According to PBEsol, F substituting for O in a TiN(001)/monoclinic HfO$_{2}$(010)/TiN(001) stack carrying 3.7 extra O atoms per nm² (N = 9.4×10¹³ cm⁻², 2.0 Å from the electrode's outermost plane at interface 1, site with 2 Hf and 1 Ti bonds) (remark: one site in one model; not checked against measurements) has an E$_{form}$ (E$_{F}$ = electrode Fermi level, μ referenced to molecular F$_{2}$ and O$_{2}$) of -0.26 eV.